Calculated properties

Compound & Symmetry & Case & Theory & Remark & Result \\
\hline
B1 BaO & - & V_O^{×}, 32-atom cell & PBE+D3(BJ) & doubtful: a missing or small moment may come from starting with too little spin, or none & net spin moment of the cell 0.000 μB; largest spin moment on one atom 0.000 μB \\
SnGeS4 & P3m1 & neutral Ge interstitial, 24-atom cell & PBE+D3(BJ) & doubtful: the moment doesn't fit the electron count, so bands are partly filled on this k-mesh & net spin moment of the cell 0.507 μB; largest spin moment on one atom 0.066 μB \\
ordered GaP0.2As0.4Sb0.4 & Cm, No. 8 & As_Ga^{×} (site 3 of 5), 30-atom cell & GGA-PBEsol & doubtful & net spin moment of the cell 0.445 μB; largest spin moment on one atom 0.075 μB \\
ZnAl2Se4 & Ama2, No. 40 & As_Se (next to 3 Al), 12.5% As & GGA-PBEsol & doubtful: the moment doesn't fit the electron count, so bands are partly filled on this k-mesh & net spin moment of the cell 0.875 μB; largest spin moment on one atom 0.617 μB \\
Al6N5P & Cm, No. 8 & V_Al^{×} (site 1 of 6), 36-atom cell & r²SCAN & - & net spin moment of the cell 1 μB \\
WTi3Te8 & P-6m2, No. 187 & As_Te (site 3 of 4), 1 in 32 & rVV10 & doubtful: the moment doesn't fit the electron count, so bands are partly filled on this k-mesh & net spin moment of the cell 0.872 μB; largest spin moment on one atom 0.188 μB \\
GeSi3 & P3m1 & Al substituting for Si (site 8 of 9), 1 in 36 & HSEsol & doubtful & net spin moment of the cell 0.000 μB; largest spin moment on one atom 0.000 μB \\
ordered MgS0.5Se0.5 & R3m, No. 160 & V_Mg^{×} (next to 3 S and 1 Se), 32-atom cell & GGA-PBEsol & - & net spin moment of the cell 2 μB; largest spin moment on one atom 0.304 μB \\
ScGaAlN3 & P3m1, No. 156 & V_Ga^{×}, 24-atom cell & GGA-PBEsol & doubtful: the moment doesn't fit the electron count, so bands are partly filled on this k-mesh & net spin moment of the cell 1.754 μB; largest spin moment on one atom 0.220 μB \\
SrMg2N2 & P-3m1, No. 164 & V_N^{×}, 30-atom cell & GGA-PBE & doubtful: the moment doesn't fit the electron count, so bands are partly filled on this k-mesh & net spin moment of the cell 0.801 μB; largest spin moment on one atom 0.058 μB \\
ordered K0.2Na0.8Cl & C2/m, No. 12 & Na_i^{×}, 30-atom cell & r²SCAN & doubtful: the moment doesn't fit the electron count, so bands are partly filled on this k-mesh & net spin moment of the cell 0.557 μB; largest spin moment on one atom 0.018 μB \\
ordered Sc2S1.5Se1.5 & - & Pb_Sc (next to 4 S and 2 Se) in a sheet, 1 in 8 & RPBE & doubtful & net spin moment of the cell 0.111 μB; largest spin moment on one atom 0.018 μB \\
PbSn2C3 & P3m1 & In substituting for Sn (site 2 of 2), 1 in 8 & HSE03 & doubtful & net spin moment of the cell 0.000 μB; largest spin moment on one atom 0.000 μB \\
LiHS & Pmc21 & Mn substituting for Li, 12.5% Mn & GGA-PBE & - & net spin moment of the cell 4 μB; largest spin moment on one atom 3.545 μB \\
Sr2Co2O5 & P4/mmm & N substituting for O (site 2 of 2), 20% N & WC & - & net spin moment of the cell 4.225 μB; largest spin moment on one atom 1.829 μB \\
LuAl3O6 & R3 & neutral Lu vacancy, 40-atom cell & mBJ & - & net spin moment of the cell 3 μB; largest spin moment on one atom 0.704 μB \\